Computed values

AlP (F-43m), cleavage fracture on (111) planes, cleavage between adjacent Al and P planes spaced 2.37 Å apart by r2SCAN -> maximum atomic moment m_max at a rigid cleavage opening of 1.9 Å 0.12 μB, maximum atomic moment m_max at a rigid cleavage opening of 2.6 Å 0.14 μB, maximum atomic moment m_max at a rigid cleavage opening of 3.6 Å 0.15 μB
MgZn7Se8 (F-43m), Ru(Zn) center, ordered-alloy cell, site 4b, Se coordination number 4, mean interatomic distance to these Se atoms 2.47 Å by DD-RSH-CAM -> E_ZPL (hole capture, initial charge -1) 2.35 eV, reorganisation energy λ for hole capture by a centre of charge -1 0.18 eV, mean energy of the phonons coupled to hole capture by a centre of charge -1 27 meV, lower bound on the Huang–Rhys factor S for hole capture in charge state -1 6.8, classical barrier for nonradiative hole capture in charge state -1 6.54 eV, PL peak position for radiative hole capture by the -1 charge state 2.17 eV
hydroxylated rutile SnO2(110) with 4.7 terminal OH and 4.7 μ-OH per nm², reaction O-H* + SnH4 → O-SnH3* + H2 (first ligand exchange), A = 1.29 nm² per surface cell by HSE06-D3(BJ)//r²SCAN+rVV10 (remark: r2SCAN+rVV10 missed its lab check on barriers; sensitive to the slab's thickness) -> E_a from the adsorbed state 1.12 eV, TS energy vs. separated reactants 0.73 eV, reverse activation energy from the adsorbed products 0.99 eV, overall reaction barrier, maximum energy rise from any state to a subsequent state, including product desorption 1.12 eV
interstitial O atom in the vicinity of the a-HfO2/a-InGaZnO4 interface, 3.2 Å into the amorphous HfO2 from interface 2, bonded to 1 Hf + 1 O at charge +2, bonded to 1 Ga + 2 In + 1 Zn at charge -2 by TASK (remark: one site in one model; the glass itself may hold the carrier; the defect moves or rebonds away from this site; not converged with the cell's size; its depth differs with its charge; the same calculation in HSE06 missed its lab check) -> thermodynamic charge-state transition energy (0/-2) measured from the valence band top of amorphous InGaZnO4 0.79 eV
the reaction Rh(acac)(cod)* → Rh(CH3C(O)CHC(CH2)O)(cod)* + H* on Rh(211) precovered with 5.6 Al per nm², 1.78 nm² cell, acac: acetylacetonate, cod: 1,5-cyclooctadiene by harmonic transition-state theory on rev-vdW-DF2 (remark: this method missed its lab check on clean surfaces' barriers; it may split as it lands; may be too fast, as any rise to the separated fragments isn't counted) -> log10 k_f(200 °C) in s⁻¹ 8.8, log10 k_f(300 °C) in s⁻¹ 9.6, log10 k_f(400 °C) in s⁻¹ 10.1
HfZrO4 (Pc), N(O) center, at an O site coordinated by 2 Hf and 2 Zr (mean distance 2.19 Å), magnetic moment 1 μB in charge state +4 and 0 μB in charge state +3 by DD-r²SCAN (remark: it has rearranged away from the named sites; one charge is never the lowest (negative U)) -> configuration coordinate displacement ΔQ for the +4/+3 transition 3.10 amu^½ Å, largest atomic displacement between the +4 and +3 charge states 0.17 angstrom
metathesis reaction MoO2F2 + SiH2I2 → MoO2FI + SiH2FI in the gas phase by PBE0-D3(BJ)//ωB97X-D3(BJ) (remark: not checked against measurements) -> heat of reaction ΔH at 298 K -48.7 kJ/mol
H-terminated Si(100)-(2×1) (one H per dimer atom), C atom (in C9H17N2Zr; bonded to H, 2 C and Zr; one of 5 alike) of the adsorbed product of the step Si-H* + ZrCp(NMe2)3 → Si-Zr(C5H5)(NMe2)2* + HNMe2, at a coverage of 0.85/nm² by PBEsol ΔSCF on r²SCAN+rVV10 geometries (remark: not checked against measurements; the product may have lower forms) -> C 1s XPS binding-energy shift vs. the C with H, 2 C and Zr neighbors in gas-phase CpZr(NMe2)3 -0.15 eV
H2O2/HCl oxidation of the Ge-Ge bond in GeH2(OH)-GeH3, a cluster model of germanium, in water, 3 additional explicit water molecules, 1 M preassociated etchant, stepwise oxidation by r²SCAN-D4/SMD//B3LYP-D4 (remark: this method missed its lab check) -> ΔG of the reactant complex vs. separated reactants (25 °C) 9.0 kJ/mol, ΔG(INT1, adduct) at 25 °C relative to separated reactants 18.5 kJ/mol, G(TS2) − G(separated reactants) for H transfer at 25 °C 21.6 kJ/mol, ΔG(IM2) relative to isolated reactants (adduct, T = 25 °C) 21.9 kJ/mol, Gibbs energy of the third transition state relative to the separated reactants (2 Ge-O bonds form, Ge-Ge breaks and O-O breaks, 25 °C) 68.1 kJ/mol, Gibbs free energy of the product complex relative to the separated reactants at 25 °C -370.6 kJ/mol
4H-SiC(0001) with a single hydrogen atom chemisorbed on each first-layer Si atom, etch step (*C)3Si• + CF4(g) → (*C)3SiF + CF3(g) (the dangling bond taking F from CF4), simulation cell of 0.98 nm² by HSE06-D3(BJ)//r²SCAN+rVV10 with a ωB97M-V cluster correction (remark: r2SCAN+rVV10 missed its lab check on barriers; on the hexagonally stacked one of this polytype's two terraces; semilocal DFT tends to lower or remove radicals' barriers) -> E_a (from the adsorbed state) 1.33 eV, E_TS (relative to separated reactants) 1.21 eV, reverse activation energy relative to the adsorbed products 2.53 eV
a-InZnO (In:Zn = 5:1), H atom (of a hydroxyl; nearest O at 0.981 and 1.88 Å; its O has In at 2.16 Å (which has 6 O), In at 2.25 Å (5 O)) at interstitial H (charge +1; as a hydroxyl; nearest metals In at 2.6 Å, In at 2.6 Å, In at 2.6 Å, In at 2.8 Å and In at 3.4 Å) by r2SCAN (remark: such values missed their lab check, which had only other elements; a learned potential made the glass) -> ²H NMR quadrupolar coupling parameter C_Q 0.247 MHz, quadrupolar asymmetry 0.07
gaseous CrCp(OH), name: (cyclopentadienyl)(hydroxo)chromium by binary-encounter-Bethe (BEB) theory on Hartree-Fock orbitals with an ωB97M-V threshold (remark: not checked against measurements) -> total electron-impact ionization cross section Q_ion(50 eV) 14.4 Å², total electron-impact ionization cross section Q_ion(70 eV) 15.5 Å², total electron-impact ionization cross section Q_ion(100 eV) 15.4 Å², total electron-impact ionization cross section Q_ion(200 eV) 12.6 Å², total electron-impact ionization cross section Q_ion(500 eV) 7.68 Å², total electron-impact ionization cross section Q_ion(1000 eV) 4.73 Å²
a free-standing (111) film of 6 cation layers cut from polar orthorhombic (Pca21) HfO2, polar axis c, with 1 × (OH⁻ added on the positive face and H⁺ added on the negative face), doped with 2 N for O and 1 O vacancy per 45 Å² cell, dopants in the outermost cation layer at the polarization's positive face by r²SCAN+rVV10 (remark: not checked against measurements; includes a lasting rearrangement of the host) -> nitrogen doping energy ΔE for film + NH3 → doped film + H2O 2.150 eV per N
β-Si3N4 (P63/m), Al on Si's site next to C on Si's site, in its lowest form at each charge by HSE06 (remark: not checked against measurements) -> ΔV_rel (q = -1, E_F = E_V) -6.6 Å³, relaxation volume in charge state -1 with the Fermi level at the conduction band minimum -8.8 Å³, slope of defect formation energy vs. (001) biaxial tensile strain, charge state -1, Fermi level at VBM 179 meV/%, minimum ∂E_form/∂ε over orientations, uniaxial tension along [100] with lateral relaxation, charge state -1, Fermi level at E_v 40 meV/%, strain coefficient of the formation energy (tension positive) for uniaxial loading along [100] with free lateral relaxation, most positive over orientations, charge -1, Fermi level at E_V 69 meV/%
pristine (0001) facet of Ti, ordered monolayer of the thiol C10H5F17S (R-SH → RS* + ½ H2, R = 1H,1H,2H,2H-perfluorodecyl), packing density 2.25 molecules/nm², 1 per supercell by r²SCAN+rVV10 on rev-vdW-DF2 geometries (remark: not checked against measurements; r2SCAN+rVV10's magnetism here may be an artefact; without spin, though the layer may be magnetic) -> grafting energy per molecule from the vapour onto the ungrafted surface (favourable when negative) -4.06 eV
pristine (0001) facet of Re, ordered monolayer of the thiol C4H10S (R-SH → RS* + ½ H2, R = butyl), packing density 4.36 molecules/nm², 2 per supercell by r²SCAN+rVV10 on rev-vdW-DF2 geometries (remark: not checked against measurements) -> grafting energy per molecule from the vapour onto the ungrafted surface (favourable when negative) -2.45 eV, φ (uncoated substrate) 5.17 eV